{"compound": "La3YLu2Se3S3", "space_group": "Cm", "method": "PBEsol", "min. optical phonon freq. at Γ (imag. as negative) [cm^-1]": 75.21}
{"compound": "ordered Mg0.4Zn0.6Se", "space_group": "R3m", "method": "r2SCAN", "orientationally averaged effective hole mass (harmonic average) [m_e]": 0.424}